a free-standing (100) film of 6 cation layers cut from monoclinic (P21/c) ZrO2, with 1 × (O added as a peroxide) on each face per 28 Å² cell / HSE06 on r²SCAN+rVV10 geometries (remark: this method missed its lab check; the k-mesh can miss a band edge) / ionisation energy (from the bulk band edge, mean of both faces): 8.64 eV
a free-standing (112) film of 8 cation layers cut from tetragonal (P42/nmc) HfO2, indexed on a 3.6 × 3.6 × 5.2 Å cell, in-plane lattice relaxed, with areas as cut, bare / one-shot HSE06 on r²SCAN+rVV10 orbitals and geometries (remark: not checked against measurements; the film left that phase as it relaxed, and what it became depends on the search; the k-mesh can miss a band edge) / ionisation energy (mean of both faces): 7.76 eV / electron affinity (mean of both faces): 2.20 eV / computed band gap (counting any surface states): 5.6 eV